Computed values

With PBE+D3(BJ), we obtain for BiSb$_{3}$Se$_{3}$Te$_{3}$ (Pm, no. 6) a unit-cell parameter a of 7.224 Å, a cell parameter along the b axis of 4.177 Å and a c-axis lattice parameter of 9.997 Å.